Computed values

Within MACE-MPA-0 (machine-learned potential), BeAg₂SnO₄ (I4̄, No. 82) is found to have a compression modulus of 93 GPa.
cubic TiN (F-43m) was studied in r2SCAN+SOC, where its DOS within ~0.2 eV of E<sub>F</sub> equals 0.392 states/eV per atom and its energy relative to the rock-salt phase equals 307.7 meV atom⁻¹.
TaNbCSe2 (C2/m) was studied in HISS, where its calculated energy band gap equals 0.00 eV.
Within PBEsol+SOC, CeCuOSe (P4/nmm) is found to have a calculated energy band gap of 0.00 eV.